Task: estimate the r²SCAN+rVV10 result for GaCl3 adsorbed on α-quartz SiO2(0001) with 9.7 geminal silanols per nm² (coverage 0.70 per nm², intact).
Answer: shortest adsorbate–surface Ga–O distance 2.00 Å, shortest H···Cl hydrogen-bond distance (surface O-H donor) 2.23 Å and largest-magnitude change in Ga-Cl bond length on adsorption (signed) 0.071 Å

Q: What does r²SCAN+rVV10 give for GaEt3 adsorbed on Si0.5Ge0.5(100), with OH on each dimer's Si and H on its Ge, on alternate sides of the row (coverage 0.82 per nm², intact) (remark: one random arrangement of the alloy)?
A: The shortest adsorbate–surface Ga–O distance is 2.17 Å and the largest-magnitude change in Ga-C bond length on adsorption (signed) is 0.025 Å.

Q: What does r²SCAN+rVV10 give for GaMe3 adsorbed on GaN(0001), with OH on three in four of the top Ga atoms and H2O on the rest (coverage 0.95 per nm², intact) (remark: the slab has an unscreened polarization field; the surface is metastable, as it has a lower form; a bond of the surface opens)?
A: The shortest adsorbate–surface Ga–O distance is 2.18 Å and the largest-magnitude change in Ga-C bond length on adsorption (signed) is 0.024 Å.